Calculated properties

| crystal | space group | functional | atomic volume [A^3/atom] |
|---|---|---|---|
| CuSbSe | Pnma | PET-OMAD-S (machine-learned potential) | 24.1 |
| GdSnS | P4/nmm | GGA-PBEsol | 27.1 |